DFT results

Within LAK on r2SCAN geometries, a Ga atom (bonded to 4 O; 2.43 Å from the defect) at an O vacancy (charge +2; the missing O was bonded to 1 In, 1 Ga and 1 Zn; nearest metals In at 2.2 Å, Ga at 2.4 Å, Zn at 2.7 Å, Zn at 2.8 Å and In at 3.2 Å) in InGaZnO₄ in the amorphous state (remark: such values missed their lab check; a learned potential made the glass) is found to have a quadrupole coupling C_Q of ⁷¹Ga of -20.7 MHz.